First-principles data

* Hf3ZrTi2S4Se8 (P1): r2SCAN+D3(BJ) density 5.870 g/cm³, lattice constant a 7.063 Å, lattice constant b 7.065 Å, lattice constant c 9.669 Å, mean distance from Hf to its 6 nearest neighbours 2.595 Å, mean distance from Zr to its 6 nearest neighbours 2.615 Å
* Mg2HfTi3O10 (Cm): r2SCAN density 4.665 g/cm³, mean distance to the nearest neighbour 1.917 Å, lattice constant a 9.865 Å, lattice constant b 3.802 Å, lattice constant c 10.07 Å, β of the conventional cell 90.89 °
* SrY4Pt4 (C2/m): r2SCAN density 8.802 g/cm³, mean distance to the nearest neighbour 2.895 Å, lattice constant a 10.31 Å, lattice constant b 3.815 Å, lattice constant c 12.08 Å, β of the conventional cell 103.6 °
* Zr3TiTa6Si8 (P1): r2SCAN density 9.246 g/cm³, mean distance to the nearest neighbour 2.550 Å, lattice constant a 6.665 Å, lattice constant b 6.823 Å, lattice constant c 6.826 Å, mean distance from Ti to its 12 nearest neighbours 2.982 Å